Simulation summary

BaTiSi2O7 (space group P4bm)
functional: r2SCAN
incompressibility: 119 GPa

YMg5Rh (space group Cmcm)
functional: PBEsol
incompressibility: 53 GPa

TiV2C3 (space group Immm)
functional: r2SCAN
incompressibility: 302 GPa

BaBi2Co2O8 (space group R-3)
functional: r²SCAN+U
incompressibility: 51 GPa

NiIn2O4 (space group P4122)
functional: r²SCAN+U
incompressibility: 169 GPa

Zn7O6S (space group P21)
functional: r2SCAN
incompressibility: 134 GPa

ZnGaAlSiN4 (space group Pc)
functional: r²SCAN+rVV10
incompressibility: 212 GPa

NbNF (space group I41md)
functional: r2SCAN
incompressibility: 116 GPa

SrHf15O31 (space group P1)
functional: r2SCAN
incompressibility: 199 GPa

SrHoNiH5 (space group Pbcm)
functional: r2SCAN
incompressibility: 64 GPa

Na3GaV2O4 (space group C2/m)
functional: r2SCAN
incompressibility: 84 GPa

Sr2NiO3 (space group Immm)
functional: r²SCAN+U
incompressibility: 116 GPa

RhIr2Sn3 (space group Pnma)
functional: r2SCAN
incompressibility: 140 GPa

KTlIn2TeSe3 (space group P21)
functional: r²SCAN+rVV10
incompressibility: 27 GPa

Sr3Nb4O8Te (space group P21/m)
functional: PBEsol
incompressibility: 117 GPa

BeAl2Se4 (space group Pmn21)
functional: r²SCAN+rVV10
incompressibility: 49 GPa

Li4Bi3 (space group Immm)
functional: LDA
incompressibility: 38 GPa

CaPd2PtO6 (space group Cmmm)
functional: r2SCAN
incompressibility: 187 GPa

Li2Zr2N3 (space group R-3m)
functional: r2SCAN
incompressibility: 167 GPa

MnNiAs (space group P-62m)
functional: r2SCAN
incompressibility: 118 GPa

sodium cuprate(III) (space group C2/m)
functional: r²SCAN+U
incompressibility: 73 GPa

CuGaGe2P4 (space group I-4)
functional: r²SCAN+rVV10
incompressibility: 94 GPa

Mg2IrAg (space group P63/mmc)
functional: r2SCAN
incompressibility: 80 GPa

4H-BaSrMn2O6
functional: r²SCAN+U
incompressibility: 137 GPa